bare Ru(0001), C atom (bonded to 3 H and N; one of 3 alike) of intact adsorbed NMe3, coverage 0.99 per nm² by RPBE ΔSCF on r²SCAN+rVV10 geometries (remark: not checked against measurements) -> core-level C 1s binding-energy shift (relative to C bonded to 3 H and N in gaseous NMe3, after adding the adsorbate-free surface's work function) -0.86 eV
OH adsorbed on hydroxylated monoclinic HfO2(-111), with 2.3 terminal OH and 2.3 bridging OH per nm², intact molecule, surface coverage 0.76 nm^-2 by HSE06-D3//r²SCAN+rVV10 (remark: not checked against measurements) -> ΔE_ads (negative means binding) -1.40 eV
gas-phase reaction CuCl(PH3) → CuCl + PH3 by ωB97M(2)//PBE0-D3(BJ) (remark: this method missed its lab check) -> ΔH_diss(298 K) of the bond 189.9 kJ/mol
HN(CH3)2* → N(CH3)2* + H* on Rh(111) by rev-vdW-DF2 -> N–H distance in the transition state, breaking bond 1.65 Å, magnitude of the imaginary frequency at the transition state in the rigid-slab approximation 992 cm^-1, q_Bader(ads) at the TS -0.10 e, ΔZPE‡ (forward) -0.30 eV
O + Lu system (two neutral atoms in free space), lowest-energy state found, classical scattering from the repulsive branch, as a function of c.m. collision energy by scalar-relativistic ωB97M-V (remark: not checked against measurements) -> diffusion cross section at 100 eV 2.68 Å², diffusion cross section at 300 eV 1.69 Å², diffusion cross section at 1000 eV 0.894 Å², diffusion cross section at 3000 eV 0.435 Å²
O-terminated TiN(111) (1 ML of O on the sites of the next N layer, with H on one third of the O atoms), surface Ti atom (bonded to 3 O, and to 2 O of the adsorbate; 0.9 Å above the adsorbate-free surface's top heavy atom; one of 2 alike) beside intact adsorbed RuO4, coverage = 1.08/nm2 by PBEsol ΔSCF on r²SCAN+rVV10 geometries (remark: its lab check passed, but had no case like this; an idealized termination; partly dissociated, with a bond stretched by over 18%; a bond of the surface opens) -> Ti 2p3/2 CLS relative to the substrate component 0.91 eV
H loss from gas-phase C3H6⁺ to give rearranged CH3CHCH⁺, parent molecule: propene by ωB97M-V//ωB97X-D3(BJ) (remark: not checked against measurements) -> dissociation energy (T = 0 K) 2.46 eV
CaPdPb (Pnma), r2SCAN structure, axes b < a < c by HSE06 hybrid DFT -> ⟨v_F⟩ 6.98 ×10⁵ m/s
bare C54-TiSi2(001), reaction Ru(chd)(CO)3 → C9H7O3Ru* + H* (by C-H scission; Ru(chd)(CO)3 = tricarbonyl(1,3-cyclohexadiene)ruthenium), 1.57 nm² cell, gas at 10 Pa by transition-state theory on optB88-vdW//r²SCAN+rVV10 (remark: r2SCAN+rVV10 missed its lab check on sticking probabilities; includes a rearrangement of the surface; the adsorbed molecule has a nearly broken bond; the slab has a lower form; with estimated vibrations) -> Arrhenius activation energy of the surface reaction starting from the adsorbed state at 250 °C 0.83 eV, lg(k/s⁻¹) for the reaction starting from the adsorbed state, 250 °C 4.9
the transition state in the aqueous oxidation of the Ge-H bond of GeH(GeH3)2-H (a cluster model of germanium) by HO2⁻, 2 further explicit waters, etchant at 1 mol/L, one-step oxidation; at this point: Ge-O forms, H-O forms, Ge-H breaks and O-O breaks by ωB97M-V/SMD//B3LYP-D4 (remark: probably too high, as this functional overestimates saddles with a long O-O bond) -> Wiberg index of the scissile Ge–H bond to the leaving group 0.62, IAO-derived charge of the germanium center 0.15 e, net atomic charge of the leaving H from IAO population analysis 0.08 e, forming-bond Ge–O Wiberg index 0.18
gaseous CHClBrI, name: bromochloroiodomethane by CCSD(T)//ωB97X-D3(BJ) -> first vertical ionization energy 9.76 eV
gas-phase reaction WF6 + Si(OSiH3)3 → WF5 + SiF(OSiH3)3, second reactant: a molecular model of an E′ centre, which is a threefold Si with an unpaired electron; surface modeled: silica by ωB97X-D3(BJ) -> entropy of reaction at 298 K and 1 bar 16.5 J/(mol K), change in zero-point energy on reaction 1.5 kJ/mol
amorphous mixed oxide of indium, gallium and zinc in the atomic proportions 2:1:1, O atom (bonded to 2 In and 1 Zn; 2.97 Å from the defect) at interstitial H (charge -1; as a hydroxyl; nearest metals Zn at 2.4 Å, Zn at 2.5 Å, In at 2.6 Å, In at 2.8 Å and In at 3.0 Å) by r2SCAN meta-GGA (remark: such values missed their lab check; a learned potential made the glass; metals trap two of the electrons, and in HSE06 such forms are almost never as stable as charge +1) -> NQCC C_Q for ¹⁷O 4.94 MHz, electric-field-gradient (EFG) asymmetry η 0.59
oxygen impurity at the Σ5 (210)[001] symmetric tilt boundary in fcc iridium, interstitial, 1.21 solute atoms/nm² by r2SCAN meta-GGA -> shortest O–Ir interatomic distance 2.02 Å, Bader charge on the oxygen solute -0.92 e, expansion normal to the boundary relative to the clean boundary 0.05 Å
bare GaN(10-10) with an in-plane strain of +3.0%, reaction NH3(g) → NH2* + H* (dissociative adsorption; NH2 goes to the Ga atom and H to the N atom) at two bonded surface atoms (bare Ga and bare N), surface supercell of 1.40 nm² by r²SCAN+rVV10 -> transition-state interatomic distance of the N–Ga bond made in the reaction 1.98 Å, transition-state interatomic distance of the H–N bond made in the reaction 1.40 Å, d(N–H) at the TS (bond cleaved) 1.27 Å, lower bound on the imaginary vibrational wavenumber of the transition state 1356 cm^-1
Ge4Se3S (P-1, triclinic), As_i, atomically ordered alloy by r²SCAN+rVV10 with HSE06 band edges (remark: a lower state may be missing) -> charge-state transition level (+/-) referenced to the VBM 0.23 eV, charge-state transition level (+/-) under the CBM 1.22 eV